compound & case & theory & remark & molecular adsorption energy (negative if bound) [eV] \\
\hline
bare W(110) & bis(acetylacetonato)dioxomolybdenum adsorbed on a full inhibitor layer of acetylacetone (enol) (bound by Hacac → C5H7O2* + ½ H2; 2.7 per nm²), less one molecule per cell,, 1.48 nm² cell & r²SCAN+rVV10 & not checked against measurements & -4.82 \\